First-principles data

rVV10 run on Zr3TiTe8 (No. 166), 2D sheet, number of layers: 3 (remark: doubtful) finished: DOS within ~0.2 eV of EF = 0.300 states/eV per atom